Simulation summary

## orthorhombic barium difluoride [Pnma, #62]
r²SCAN results
density: 5.43 g/cm³
energy above competing phases: 20 meV/atom
cohesive energy: 5.43 eV/atom
experiment: density = 5.409 g/cm³ (orthorhombic); BaF2 (fluorite, Fm-3m): cohesive energy = 5.29 eV per atom

## Ca10(PO4)6Se [P-3]
r²SCAN results
density: 3.27 g/cm³
energy above competing phases: -18 meV/atom
cohesive energy: 5.85 eV/atom

## Ti5NbC3 [C2/m]
r²SCAN results
density: 5.05 g/cm³
energy above competing phases: 50 meV/atom
cohesive energy: 6.56 eV/atom
states at Fermi level: 0.48 per eV per atom

## AsTe2 [C2/m, #12]
vdW-DF-cx results
density: 6.47 g/cm³
energy above competing phases: 47 meV/atom
states at Fermi level: 0.42 per eV per atom

## Ti3Fe3Li4Sb2O16 [P1, #1]
r2SCAN+U results
density: 4.64 g/cm³
energy above competing phases: 58 meV/atom

## Al3AgAs2Te2 [P-4m2, #115]
r2SCAN+rVV10 results
density: 4.69 g/cm³
energy above competing phases: 32 meV/atom
cohesive energy: 3.66 eV/atom

## Ti5Sn [Cmcm]
r²SCAN results
density: 5.53 g/cm³
energy above competing phases: 25 meV/atom
cohesive energy: 4.65 eV/atom
states at Fermi level: 0.78 per eV per atom

## Hf4AlN3 [P63/mmc, #194]
r²SCAN results
density: 11.94 g/cm³
energy above competing phases: 21 meV/atom
cohesive energy: 6.97 eV/atom
states at Fermi level: 0.23 per eV per atom

## Zr2GeTe [P63/mmc, #194]
r²SCAN results
density: 7.00 g/cm³
energy above competing phases: -22 meV/atom
cohesive energy: 5.39 eV/atom
states at Fermi level: 0.29 per eV per atom

## Ba2Cr2Ti4O13 [C2/m]
r2SCAN+U results
density: 4.89 g/cm³
energy above competing phases: 1 meV/atom

## Mo5Nb [Cmmm, #65]
r²SCAN results
density: 9.92 g/cm³
energy above competing phases: 0 meV/atom
cohesive energy: 5.83 eV/atom
states at Fermi level: 0.49 per eV per atom

## Ca3CoMnO6 [C2/c]
r2SCAN+U results
density: 4.32 g/cm³
energy above competing phases: -31 meV/atom

## Mn2CdI6 [P-31m, #162]
r2SCAN+U+rVV10 results
density: 5.24 g/cm³
energy above competing phases: 2 meV/atom

## GaNiTb [Pnma, #62]
r²SCAN results
density: 8.95 g/cm³
energy above competing phases: -31 meV/atom
states at Fermi level: 0.59 per eV per atom

## MgSc2S4 [Fd-3m]
r²SCAN results
density: 2.66 g/cm³
energy above competing phases: -14 meV/atom
cohesive energy: 5.15 eV/atom

## Al4SiO8 [P21, #4]
r²SCAN results
density: 3.13 g/cm³
energy above competing phases: 24 meV/atom
cohesive energy: 6.43 eV/atom
experiment: Al4SiO8 (mullite, orthorhombic, Pbam): density = 3.124 g/cm³ (298 K)

## BiBaKO4 [P4/nmm, #129]
r²SCAN results
density: 6.13 g/cm³
energy above competing phases: 20 meV/atom
cohesive energy: 4.18 eV/atom

## Pb3ZnZr5 [P63/mcm, #193]
r²SCAN results
density: 9.57 g/cm³
energy above competing phases: -62 meV/atom
cohesive energy: 4.70 eV/atom
states at Fermi level: 0.62 per eV per atom

## Mg2Cs3H7 [P21/m, #11]
r²SCAN results
density: 3.32 g/cm³
energy above competing phases: 5 meV/atom
cohesive energy: 2.15 eV/atom

## Ta2SeS2 [P21/m, #11]
r²SCAN results
density: 8.86 g/cm³
energy above competing phases: 28 meV/atom
cohesive energy: 5.94 eV/atom
states at Fermi level: 0.41 per eV per atom

## holmium orthoaluminate perovskite
r2SCAN+U results
density: 7.92 g/cm³
energy above competing phases: -6 meV/atom

## BiIn2Ba [Cmcm, #63]
r2SCAN+rVV10 results
density: 7.06 g/cm³
energy above competing phases: 50 meV/atom
cohesive energy: 3.10 eV/atom
states at Fermi level: 0.39 per eV per atom

## Mn2MgS4 [I41/amd, #141]
r²SCAN results
density: 3.18 g/cm³
energy above competing phases: 47 meV/atom
cohesive energy: 3.94 eV/atom

## MoLaO3 [Pnma, #62]
r2SCAN+U results
density: 6.98 g/cm³
energy above competing phases: -73 meV/atom